Simulation summary

Compound; System; Method; Remark; Binding energy of the Ti 2p3/2 photoemission line (zero at the Fermi level, calibrated using one measured line) [eV]
bare TiN(100); "surface Ti atom (bonded to 5 N, and to N of the adsorbate; 0.1 Å below the adsorbate-free surface's top heavy atom) beside intact adsorbed HNEtMe, coverage 0.86 per nm²"; RPBE ΔSCF on r2SCAN+rVV10 geometries; "its lab check passed, but had no case like this; its calibration, in a metal, may not carry over"; 454.88